DFT results

An In atom (bonded to 5 O and 1 H; to 5 O without the defect; 2.03 Å from the defect) at interstitial H (charge -1; as H on metal; nearest metals Ga at 1.7 Å, In at 2.0 Å, In at 2.4 Å, In at 3.2 Å and Ga at 3.4 Å) in amorphous InGaZnO4 of low density (4.75 g/cm³) was studied in LAK on r2SCAN geometries (remark: such values missed their lab check, which had only other elements; a learned potential made the glass; usually not the lowest form at this charge; the sign means little, as η is near 1), where its ¹¹⁵In nuclear quadrupole coupling constant (C_Q) equals -145 MHz.
An In atom (bonded to 6 O; 3.24 Å from the defect) at an O vacancy holding one H (charge +1; as H on metal; the missing O was bonded to 3 In; nearest metals In at 2.0 Å, In at 2.1 Å, In at 2.8 Å, In at 3.3 Å and In at 3.7 Å) in amorphous In-Zn-O with In:Zn = 2:1 was studied in LAK on r2SCAN geometries (remark: such values missed their lab check, which had only other elements; a learned potential made the glass), where its ¹¹⁵In nuclear quadrupole coupling constant (C_Q) equals -172 MHz.
Within HSE06 on r2SCAN geometries, an In atom (bonded to 5 O; 3.75 Å from the defect) at an O vacancy holding one H (charge -1; as H on metal; the missing O was bonded to 3 In and 1 Ga; nearest metals In at 2.0 Å, Ga at 2.1 Å, In at 2.5 Å, In at 3.3 Å and In at 3.6 Å) in amorphous In-Ga-O with In:Ga = 3:1 (remark: such values missed their lab check, which had only other elements; a learned potential made the glass; it may ionize in a larger cell; metals trap two of the electrons, and in HSE06 such forms are almost never as stable as charge +1; includes a lasting rearrangement of the glass) is found to have a ¹¹⁵In nuclear quadrupole coupling constant (C_Q) of 81 MHz.
An In atom (bonded to 5 O; 2.51 Å from the defect) at an O vacancy (charge 0; the missing O was bonded to 2 In and 2 Zn; nearest metals Zn at 1.6 Å, Zn at 1.9 Å, In at 2.1 Å, In at 2.5 Å and Ga at 3.4 Å) in amorphous InGaZnO_x (In/Ga/Zn molar ratio 2/1/1) was studied in r2SCAN (remark: such values missed their lab check, which had only other elements; a learned potential made the glass), where its ¹¹⁵In nuclear quadrupole coupling constant (C_Q) equals -157 MHz and its electric field gradient asymmetry parameter equals 0.48.
An In atom (bonded to 5 O; 3.63 Å from the defect) at an O vacancy (charge 0; the missing O was bonded to 4 In; nearest metals In at 1.7 Å, In at 1.9 Å, In at 2.4 Å, In at 2.7 Å and In at 3.5 Å) in amorphous InGaZnO_x (In/Ga/Zn molar ratio 4/1/1) was studied in LAK on r2SCAN geometries (remark: such values missed their lab check, which had only other elements; a learned potential made the glass), where its ¹¹⁵In nuclear quadrupole coupling constant (C_Q) equals 321 MHz.
Within r2SCAN, an In atom (bonded to 5 O; 2.87 Å from the defect) at an O vacancy holding one H (charge -1; as H on metal; the missing O was bonded to 2 In and 1 Ga; nearest metals In at 1.4 Å, In at 1.9 Å, Ga at 2.2 Å, In at 3.4 Å and In at 3.4 Å) in amorphous In-Ga-O with In:Ga = 2:1 (remark: such values missed their lab check, which had only other elements; a learned potential made the glass; metals trap two of the electrons, and in HSE06 such forms are almost never as stable as charge +1) is found to have a ¹¹⁵In nuclear quadrupole coupling constant (C_Q) of 289 MHz and an electric field gradient asymmetry parameter of 0.70.
An In atom (bonded to 6 O; 3.05 Å from the defect) at interstitial H (charge +1; as a hydroxyl; nearest metals Zn at 2.4 Å, In at 2.5 Å, In at 2.8 Å, In at 3.0 Å and In at 3.1 Å) in amorphous In-Ga-Zn oxide (In:Ga:Zn = 5:1:3) was studied in r2SCAN (remark: such values missed their lab check, which had only other elements; a learned potential made the glass), where its ¹¹⁵In nuclear quadrupole coupling constant (C_Q) equals -128 MHz and its electric field gradient asymmetry parameter equals 0.54.
An In atom (with a share of the trapped electrons; neighbours O at 2.07, 2.21, 2.31 and 2.37 Å; nearest metal In at 2.75 Å; 5.71 Å from the defect) at interstitial H (charge -1; as a hydroxyl; nearest metals In at 2.6 Å, In at 2.7 Å, In at 3.0 Å, Zn at 3.0 Å and In at 3.2 Å) in amorphous InGaZnO_x (In/Ga/Zn molar ratio 4/2/3) was studied in LAK on r2SCAN geometries (remark: such values missed their lab check, which had only other elements; a learned potential made the glass; metals trap two of the electrons, and in HSE06 such forms are almost never as stable as charge +1), where its ¹¹⁵In nuclear quadrupole coupling constant (C_Q) equals -339 MHz and its electric field gradient asymmetry parameter equals 0.25.
An In atom (bonded to 6 O; 3.34 Å from the defect) at interstitial H (charge -1; as H on metal; nearest metals Zn at 1.6 Å, Zn at 1.8 Å, In at 2.9 Å, Zn at 3.0 Å and In at 3.3 Å) in amorphous InGaZnO_x (In/Ga/Zn molar ratio 1/1/4) was studied in HSE06 on r2SCAN geometries (remark: such values missed their lab check, which had only other elements; a learned potential made the glass; usually not the lowest form at this charge; the sign means little, as η is near 1), where its ¹¹⁵In nuclear quadrupole coupling constant (C_Q) equals 287 MHz.
Within r2SCAN, an In atom (bonded to 5 O; 2.91 Å from the defect) at interstitial H (charge -1; as a hydroxyl; nearest metals In at 2.6 Å, In at 2.7 Å, In at 2.8 Å, In at 2.9 Å and In at 2.9 Å) in amorphous form of In2O3 (remark: such values missed their lab check, which had only other elements; a learned potential made the glass; it may ionize in a larger cell; metals trap two of the electrons, and in HSE06 such forms are almost never as stable as charge +1; includes a lasting rearrangement of the glass) is found to have a ¹¹⁵In nuclear quadrupole coupling constant (C_Q) of 157 MHz and an electric field gradient asymmetry parameter of 0.85.
An In atom (bonded to 4 O; 2.97 Å from the defect) at interstitial H (charge -1; as a hydroxyl; nearest metals Zn at 2.5 Å, In at 2.6 Å, In at 2.6 Å, In at 3.0 Å and In at 3.3 Å) in amorphous InGaZnO_x (In/Ga/Zn molar ratio 10/1/1) was studied in r2SCAN (remark: such values missed their lab check, which had only other elements; a learned potential made the glass; it may ionize in a larger cell; metals trap two of the electrons, and in HSE06 such forms are almost never as stable as charge +1), where its ¹¹⁵In nuclear quadrupole coupling constant (C_Q) equals -261 MHz and its electric field gradient asymmetry parameter equals 0.81.
Within HSE06 on r2SCAN geometries, an In atom (neighbours O at 2.04, 2.09, 2.31 and 2.37 Å; H at 1.70 Å; nearest metal Zn at 3.14 Å; 1.7 Å from the defect) at an O vacancy holding one H (charge -1; as H on metal; the missing O was bonded to 4 In; nearest metals In at 1.9 Å, In at 2.1 Å, In at 2.3 Å, In at 2.6 Å and Zn at 3.1 Å) in amorphous In-Zn-O with In:Zn = 1:1 (remark: such values missed their lab check, which had only other elements; a learned potential made the glass; it may ionize in a larger cell; metals trap two of the electrons, and in HSE06 such forms are almost never as stable as charge +1) is found to have a ¹¹⁵In nuclear quadrupole coupling constant (C_Q) of -518 MHz and an electric field gradient asymmetry parameter of 0.32.
Within r2SCAN, an In atom (with a share of the trapped electrons; neighbours O at 2.06, 2.07, 2.26 and 2.32 Å; nearest metal In at 2.92 Å; 5.35 Å from the defect) at interstitial H (charge -1; as a hydroxyl; nearest metals In at 2.5 Å, In at 2.6 Å, In at 2.6 Å, Ga at 2.9 Å and In at 3.0 Å) in amorphous InGaZnO_x (In/Ga/Zn molar ratio 1/2/1) (remark: such values missed their lab check, which had only other elements; a learned potential made the glass; it may ionize in a larger cell; metals trap two of the electrons, and in HSE06 such forms are almost never as stable as charge +1; includes a lasting rearrangement of the glass) is found to have a ¹¹⁵In nuclear quadrupole coupling constant (C_Q) of -294 MHz and an electric field gradient asymmetry parameter of 0.80.
An In atom (bonded to 6 O at 2.13 to 2.27 Å) in amorphous In-Ga-Zn oxide (In:Ga:Zn = 3:1:1) (defect-free, quenched sample 3) was studied in HSE06 on r2SCAN geometries (remark: such values missed their lab check, which had only other elements; a learned potential made the glass), where its ¹¹⁵In nuclear quadrupole coupling constant (C_Q) equals -106 MHz.
An In atom (bonded to 5 O; 3.06 Å from the defect) at interstitial H (charge -1; as a hydroxyl; nearest metals Ga at 2.4 Å, In at 2.8 Å, In at 2.9 Å, In at 3.1 Å and Ga at 3.1 Å) in amorphous In-Ga-Zn oxide (In:Ga:Zn = 3:2:1) was studied in r2SCAN (remark: such values missed their lab check, which had only other elements; a learned potential made the glass; metals trap two of the electrons, and in HSE06 such forms are almost never as stable as charge +1; includes a lasting rearrangement of the glass), where its ¹¹⁵In nuclear quadrupole coupling constant (C_Q) equals -187 MHz and its electric field gradient asymmetry parameter equals 0.54.
Within LAK on r2SCAN geometries, an In atom (neighbours O at 2.17, 2.24, 2.27, 2.31 and 2.37 Å; H at 1.76 Å; nearest metal In at 3.33 Å; 1.76 Å from the defect) at an O vacancy holding two H (charge 0; as two H on metals; the missing O was bonded to 2 In and 2 Zn; nearest metals Zn at 1.8 Å, In at 2.2 Å, In at 2.4 Å, Zn at 3.0 Å and Ga at 3.4 Å) in amorphous InGaZnO_x (In/Ga/Zn molar ratio 1/1/2) (remark: such values missed their lab check, which had only other elements; a learned potential made the glass) is found to have a ¹¹⁵In nuclear quadrupole coupling constant (C_Q) of -345 MHz and an electric field gradient asymmetry parameter of 0.38.
Within HSE06 on r2SCAN geometries, an In atom (bonded to 6 O; 2.61 Å from the defect) at an O vacancy holding one H (charge +1; as H on metal; the missing O was bonded to 3 In and 1 Zn; nearest metals Zn at 1.7 Å, In at 2.2 Å, In at 2.5 Å, In at 2.6 Å and In at 3.4 Å) in amorphous In-Ga-Zn oxide (In:Ga:Zn = 3:1:2) (remark: such values missed their lab check, which had only other elements; a learned potential made the glass; includes a lasting rearrangement of the glass) is found to have a ¹¹⁵In nuclear quadrupole coupling constant (C_Q) of 186 MHz.